Calculated properties

Formula & Symmetry & Case & Method & Volume per atom [Å^3/atom] \\
\hline
tetragonal TaSbSe$_{5}$ & I4mm & - & MACE-MPA-0 (machine-learned potential) & 47.3 \\
cubic Mg$_{2}$AgCd & Fm$\bar{3}$m & +2% uniaxial strain along [111] & DFT-LDA & 18.4 \\